| Crystal | Case | Theory | Remark | Binding energy (positive if bound) relative to 2 separate atoms of interstitial H 4.7 Å into the amorphous HfO2 (Fermi level at the VBM of amorphous InGaZn4O7) [eV] | Binding energy (positive if bound) relative to 2 separate atoms of interstitial H 4.7 Å into the amorphous HfO2 (Fermi level at mid-gap of amorphous InGaZn4O7) [eV] | Binding energy (positive if bound) relative to 2 separate atoms of interstitial H 4.7 Å into the amorphous HfO2 (Fermi level at the CBM of amorphous InGaZn4O7) [eV] |
|---|---|---|---|---|---|---|
| missing O atom with 2 H atoms added, near the boundary of amorphous HfO2 on amorphous InGaZn4O7 | in the amorphous HfO2, 1.8 Å away from interface 1 | HSE06 | one site in one model; the defect moves or rebonds away from this site; a lower structure may be missing; the passivant doesn't stay bonded at the defect; not checked against measurements | -2.24 | -2.24 | -2.24 |